crystal & symmetry & case & method & conduction-band effective mass [m_0] \\
\hline
ordered W$_{0.5}$Mo$_{0.5}$SeTe & Cm & -1.2% strain applied along the [010] axis & DFT (LDA) & 0.50 \\